Relaxed structures from a DFT study of these cases, among others:
- an antiparallel bilayer of GaSe-type AlS on GaS in AbbA BaaB stacking; sites lettered from the bottom, anions in capitals, strained to a common lattice
- an antiparallel bilayer of GaSe-type AlS on GaS in AbbA CbbC stacking; sites lettered from the bottom, anions in capitals, strained to a common lattice
- an antiparallel bilayer of GaSe-type AlS on GaS midway between AbbA BaaB and AbbA CbbC stacking; sites lettered from the bottom, anions in capitals, strained to a common lattice
- an antiparallel bilayer of GaSe-type AlS on GaS in AbbA AccA stacking; sites lettered from the bottom, anions in capitals, strained to a common lattice
- an antiparallel bilayer of GaSe-type AlS on GaS sliding from AbbA BaaB to AbbA CbbC stacking; sites lettered from the bottom, anions in capitals, strained to a common lattice
- an antiparallel bilayer of GaSe-type AlS on GaS with its upper layer shifted 1/6 of the cell's long diagonal from AbbA AccA stacking; sites lettered from the bottom, anions in capitals, strained to a common lattice
- an antiparallel bilayer of GaSe-type AlS on GaS with its upper layer shifted 5/12 of the cell's long diagonal from AbbA AccA stacking; sites lettered from the bottom, anions in capitals, strained to a common lattice
- an antiparallel bilayer of GaSe-type AlS on GaS with its upper layer shifted 7/12 of the cell's long diagonal from AbbA AccA stacking; sites lettered from the bottom, anions in capitals, strained to a common lattice

They can include metastable forms, forms that only their symmetry keeps from distorting, and reference structures, such as a clean host or a free molecule. Many lattices were held, and may come from another functional.

A free-standing sheet (2 Al, 2 Ga and 4 S atoms), relaxed in r2SCAN+rVV10:
8
Lattice="3.0889 -1.7834 0 3.0889 1.7834 0 0 0 27" pbc="T T F"
S 0 0 6.952
Ga 2.059 0 8.033
Ga 2.059 0 10.471
S 0 0 11.552
S 0 0 15.37
Al 4.119 0 16.414
Al 4.119 0 19.003
S 0 0 20.047

A free-standing sheet (2 Al, 2 Ga and 4 S atoms), relaxed in r2SCAN+rVV10 with the layers' lateral shift held:
8
Lattice="3.0889 -1.7834 0 3.0889 1.7834 0 0 0 27" pbc="T T F"
S 0.009 0 7.078
Ga 2.069 0 8.159
Ga 2.052 0 10.597
S 6.167 0 11.678
S 1.043 0 15.244
Al 5.158 0 16.288
Al 5.137 0 18.877
S 1.018 0 19.921

A free-standing sheet (2 Al, 2 Ga and 4 S atoms), relaxed in r2SCAN+rVV10:
8
Lattice="3.0889 -1.7834 0 3.0889 1.7834 0 0 0 27" pbc="T T F"
S 0 0 7.24
Ga 2.059 0 8.322
Ga 2.059 0 10.759
S 0 0 11.839
S 2.059 0 15.082
Al 0 0 16.126
Al 0 0 18.714
S 2.059 0 19.759

A free-standing sheet (2 Al, 2 Ga and 4 S atoms), relaxed in r2SCAN+rVV10 with the layers' lateral shift held:
8
Lattice="3.0889 -1.7834 0 3.0889 1.7834 0 0 0 27" pbc="T T F"
S 6.173 0 7.213
Ga 2.055 0 8.294
Ga 2.064 0 10.731
S 0.005 0 11.812
S 2.568 0 15.11
Al 0.51 0 16.154
Al 0.52 0 18.742
S 2.579 0 19.787

A free-standing sheet (2 Al, 2 Ga and 4 S atoms), relaxed in r2SCAN+rVV10 with the layers' lateral shift held:
8
Lattice="3.0889 -1.7834 0 3.0889 1.7834 0 0 0 27" pbc="T T F"
S 6.176 0 7.194
Ga 2.058 0 8.276
Ga 2.062 0 10.713
S 0.001 0 11.794
S 3.088 0 15.128
Al 1.028 0 16.172
Al 1.031 0 18.76
S 3.09 0 19.805

A free-standing sheet (2 Al, 2 Ga and 4 S atoms), relaxed in r2SCAN+rVV10 with the layers' lateral shift held:
8
Lattice="3.0889 -1.7834 0 3.0889 1.7834 0 0 0 27" pbc="T T F"
S 0.003 0 7.214
Ga 2.062 0 8.296
Ga 2.058 0 10.733
S 6.174 0 11.814
S 3.608 0 15.108
Al 1.547 0 16.152
Al 1.541 0 18.74
S 3.6 0 19.785

A free-standing sheet (2 Al, 2 Ga and 4 S atoms), relaxed in r2SCAN+rVV10:
8
Lattice="3.0889 -1.7834 0 3.0889 1.7834 0 0 0 27" pbc="T T F"
S 0 0 7.246
Ga 2.059 0 8.327
Ga 2.059 0 10.764
S 0 0 11.845
S 4.119 0 15.077
Al 2.059 0 16.121
Al 2.059 0 18.709
S 4.119 0 19.754

A free-standing sheet (2 Al, 2 Ga and 4 S atoms), relaxed in r2SCAN+rVV10 with the layers' lateral shift held:
8
Lattice="3.0889 -1.7834 0 3.0889 1.7834 0 0 0 27" pbc="T T F"
S 6.17 0 7.073
Ga 2.052 0 8.155
Ga 2.065 0 10.592
S 0.01 0 11.674
S 5.136 0 15.248
Al 3.081 0 16.293
Al 3.099 0 18.881
S 5.158 0 19.926

A free-standing sheet (2 Al, 2 Ga and 4 S atoms), relaxed in rev-vdW-DF2:
8
Lattice="3.103 -1.7915 0 3.103 1.7915 0 0 0 27" pbc="T T F"
S 0 0 6.954
Ga 2.069 0 8.055
Ga 2.069 0 10.508
S 0 0 11.611
S 0 0 15.333
Al 4.137 0 16.395
Al 4.137 0 18.984
S 0 0 20.045

A free-standing sheet (2 Al, 2 Ga and 4 S atoms), relaxed in rev-vdW-DF2 with the layers' lateral shift held:
8
Lattice="3.103 -1.7915 0 3.103 1.7915 0 0 0 27" pbc="T T F"
S 0.012 0 7.076
Ga 2.08 0 8.178
Ga 2.059 0 10.63
S 6.193 0 11.732
S 1.05 0 15.212
Al 5.184 0 16.273
Al 5.158 0 18.862
S 1.02 0 19.923

A free-standing sheet (2 Al, 2 Ga and 4 S atoms), relaxed in rev-vdW-DF2:
8
Lattice="3.103 -1.7915 0 3.103 1.7915 0 0 0 27" pbc="T T F"
S 0 0 7.23
Ga 2.069 0 8.331
Ga 2.069 0 10.784
S 0 0 11.885
S 2.069 0 15.058
Al 0 0 16.119
Al 0 0 18.708
S 2.069 0 19.769

A free-standing sheet (2 Al, 2 Ga and 4 S atoms), relaxed in rev-vdW-DF2 with the layers' lateral shift held:
8
Lattice="3.103 -1.7915 0 3.103 1.7915 0 0 0 27" pbc="T T F"
S 6.201 0 7.204
Ga 2.063 0 8.306
Ga 2.074 0 10.758
S 0.006 0 11.86
S 2.58 0 15.084
Al 0.512 0 16.144
Al 0.523 0 18.734
S 2.592 0 19.794

A free-standing sheet (2 Al, 2 Ga and 4 S atoms), relaxed in rev-vdW-DF2 with the layers' lateral shift held:
8
Lattice="3.103 -1.7915 0 3.103 1.7915 0 0 0 27" pbc="T T F"
S 6.205 0 7.182
Ga 2.067 0 8.283
Ga 2.071 0 10.736
S 0.001 0 11.838
S 3.102 0 15.106
Al 1.033 0 16.167
Al 1.036 0 18.756
S 3.104 0 19.817

A free-standing sheet (2 Al, 2 Ga and 4 S atoms), relaxed in rev-vdW-DF2 with the layers' lateral shift held:
8
Lattice="3.103 -1.7915 0 3.103 1.7915 0 0 0 27" pbc="T T F"
S 0.004 0 7.215
Ga 2.072 0 8.317
Ga 2.067 0 10.769
S 6.201 0 11.871
S 3.626 0 15.073
Al 1.555 0 16.134
Al 1.547 0 18.723
S 3.615 0 19.784

A free-standing sheet (2 Al, 2 Ga and 4 S atoms), relaxed in rev-vdW-DF2:
8
Lattice="3.103 -1.7915 0 3.103 1.7915 0 0 0 27" pbc="T T F"
S 0 0 7.243
Ga 2.069 0 8.344
Ga 2.069 0 10.797
S 0 0 11.899
S 4.137 0 15.045
Al 2.069 0 16.106
Al 2.069 0 18.695
S 4.137 0 19.756

A free-standing sheet (2 Al, 2 Ga and 4 S atoms), relaxed in rev-vdW-DF2 with the layers' lateral shift held:
8
Lattice="3.103 -1.7915 0 3.103 1.7915 0 0 0 27" pbc="T T F"
S 6.195 0 7.076
Ga 2.058 0 8.178
Ga 2.077 0 10.63
S 0.013 0 11.733
S 5.157 0 15.211
Al 3.092 0 16.273
Al 3.115 0 18.862
S 5.185 0 19.922

A free-standing sheet (2 Al, 2 Ga and 4 S atoms), relaxed in optB86b-vdW:
8
Lattice="3.0974 -1.7883 0 3.0974 1.7883 0 0 0 27" pbc="T T F"
S 0 0 6.953
Ga 2.065 0 8.056
Ga 2.065 0 10.504
S 0 0 11.609
S 0 0 15.326
Al 4.13 0 16.392
Al 4.13 0 18.981
S 0 0 20.046

A free-standing sheet (2 Al, 2 Ga and 4 S atoms), relaxed in optB86b-vdW with the layers' lateral shift held:
8
Lattice="3.0974 -1.7883 0 3.0974 1.7883 0 0 0 27" pbc="T T F"
S 0.012 0 7.074
Ga 2.077 0 8.177
Ga 2.054 0 10.625
S 6.181 0 11.73
S 1.049 0 15.206
Al 5.175 0 16.271
Al 5.148 0 18.86
S 1.018 0 19.925

A free-standing sheet (2 Al, 2 Ga and 4 S atoms), relaxed in optB86b-vdW:
8
Lattice="3.0974 -1.7883 0 3.0974 1.7883 0 0 0 27" pbc="T T F"
S 0 0 7.225
Ga 2.065 0 8.328
Ga 2.065 0 10.777
S 0 0 11.88
S 2.065 0 15.055
Al 0 0 16.12
Al 0 0 18.709
S 2.065 0 19.774

A free-standing sheet (2 Al, 2 Ga and 4 S atoms), relaxed in optB86b-vdW with the layers' lateral shift held:
8
Lattice="3.0974 -1.7883 0 3.0974 1.7883 0 0 0 27" pbc="T T F"
S 6.189 0 7.199
Ga 2.059 0 8.302
Ga 2.07 0 10.75
S 0.006 0 11.854
S 2.575 0 15.081
Al 0.511 0 16.146
Al 0.522 0 18.735
S 2.587 0 19.8

A free-standing sheet (2 Al, 2 Ga and 4 S atoms), relaxed in optB86b-vdW with the layers' lateral shift held:
8
Lattice="3.0974 -1.7883 0 3.0974 1.7883 0 0 0 27" pbc="T T F"
S 6.193 0 7.177
Ga 2.064 0 8.28
Ga 2.067 0 10.729
S 0 0 11.833
S 3.097 0 15.103
Al 1.031 0 16.168
Al 1.034 0 18.757
S 3.098 0 19.822

A free-standing sheet (2 Al, 2 Ga and 4 S atoms), relaxed in optB86b-vdW with the layers' lateral shift held:
8
Lattice="3.0974 -1.7883 0 3.0974 1.7883 0 0 0 27" pbc="T T F"
S 0.004 0 7.208
Ga 2.069 0 8.311
Ga 2.062 0 10.76
S 6.189 0 11.863
S 3.619 0 15.071
Al 1.552 0 16.137
Al 1.544 0 18.726
S 3.609 0 19.791

A free-standing sheet (2 Al, 2 Ga and 4 S atoms), relaxed in optB86b-vdW:
8
Lattice="3.0974 -1.7883 0 3.0974 1.7883 0 0 0 27" pbc="T T F"
S 0 0 7.238
Ga 2.065 0 8.341
Ga 2.065 0 10.79
S 0 0 11.894
S 4.13 0 15.041
Al 2.065 0 16.106
Al 2.065 0 18.696
S 4.13 0 19.761

A free-standing sheet (2 Al, 2 Ga and 4 S atoms), relaxed in optB86b-vdW with the layers' lateral shift held:
8
Lattice="3.0974 -1.7883 0 3.0974 1.7883 0 0 0 27" pbc="T T F"
S 6.183 0 7.074
Ga 2.054 0 8.177
Ga 2.074 0 10.626
S 0.013 0 11.73
S 5.147 0 15.205
Al 3.086 0 16.271
Al 3.111 0 18.86
S 5.176 0 19.925

A free-standing sheet (2 Al, 2 Ga and 4 S atoms), relaxed in LDA:
8
Lattice="3.0509 -1.7615 0 3.0509 1.7615 0 0 0 27" pbc="T T F"
S 0 0 7.001
Ga 2.034 0 8.088
Ga 2.034 0 10.497
S 0 0 11.585
S 0 0 15.29
Al 4.068 0 16.359
Al 4.068 0 18.932
S 0 0 19.999

A free-standing sheet (2 Al, 2 Ga and 4 S atoms), relaxed in LDA with the layers' lateral shift held:
8
Lattice="3.0509 -1.7615 0 3.0509 1.7615 0 0 0 27" pbc="T T F"
S 0.007 0 7.13
Ga 2.041 0 8.217
Ga 2.028 0 10.626
S 6.094 0 11.714
S 1.028 0 15.161
Al 5.094 0 16.23
Al 5.075 0 18.803
S 1.007 0 19.87

A free-standing sheet (2 Al, 2 Ga and 4 S atoms), relaxed in LDA:
8
Lattice="3.0509 -1.7615 0 3.0509 1.7615 0 0 0 27" pbc="T T F"
S 0 0 7.315
Ga 2.034 0 8.402
Ga 2.034 0 10.812
S 0 0 11.9
S 2.034 0 14.976
Al 0 0 16.044
Al 0 0 18.617
S 2.034 0 19.685

A free-standing sheet (2 Al, 2 Ga and 4 S atoms), relaxed in LDA with the layers' lateral shift held:
8
Lattice="3.0509 -1.7615 0 3.0509 1.7615 0 0 0 27" pbc="T T F"
S 6.097 0 7.285
Ga 2.029 0 8.373
Ga 2.039 0 10.782
S 0.005 0 11.87
S 2.536 0 15.006
Al 0.503 0 16.074
Al 0.515 0 18.647
S 2.549 0 19.714

A free-standing sheet (2 Al, 2 Ga and 4 S atoms), relaxed in LDA with the layers' lateral shift held:
8
Lattice="3.0509 -1.7615 0 3.0509 1.7615 0 0 0 27" pbc="T T F"
S 6.1 0 7.259
Ga 2.032 0 8.346
Ga 2.037 0 10.755
S 0.001 0 11.844
S 3.049 0 15.032
Al 1.015 0 16.1
Al 1.019 0 18.673
S 3.053 0 19.741

A free-standing sheet (2 Al, 2 Ga and 4 S atoms), relaxed in LDA with the layers' lateral shift held:
8
Lattice="3.0509 -1.7615 0 3.0509 1.7615 0 0 0 27" pbc="T T F"
S 0.002 0 7.291
Ga 2.036 0 8.378
Ga 2.033 0 10.787
S 6.099 0 11.875
S 3.564 0 15
Al 1.528 0 16.068
Al 1.522 0 18.642
S 3.556 0 19.709

A free-standing sheet (2 Al, 2 Ga and 4 S atoms), relaxed in LDA:
8
Lattice="3.0509 -1.7615 0 3.0509 1.7615 0 0 0 27" pbc="T T F"
S 0 0 7.33
Ga 2.034 0 8.417
Ga 2.034 0 10.827
S 0 0 11.915
S 4.068 0 14.961
Al 2.034 0 16.029
Al 2.034 0 18.603
S 4.068 0 19.67

A free-standing sheet (2 Al, 2 Ga and 4 S atoms), relaxed in LDA with the layers' lateral shift held:
8
Lattice="3.0509 -1.7615 0 3.0509 1.7615 0 0 0 27" pbc="T T F"
S 6.096 0 7.125
Ga 2.029 0 8.212
Ga 2.038 0 10.621
S 0.007 0 11.71
S 5.076 0 15.166
Al 3.044 0 16.234
Al 3.059 0 18.808
S 5.093 0 19.875

A free-standing sheet (2 Al, 2 Ga and 4 S atoms), relaxed in r2SCAN+rVV10 with the layers' lateral shift held:
8
Lattice="3.0889 -1.7834 0 3.0889 1.7834 0 0 0 27" pbc="T T F"
S 3.088 1.774 7.144
Ga 2.058 -0.009 8.225
Ga 2.061 0.008 10.663
S 3.09 -1.772 11.744
S 3.088 0.433 15.179
Al 1.028 0.436 16.223
Al 1.031 0.457 18.811
S 3.09 0.457 19.856
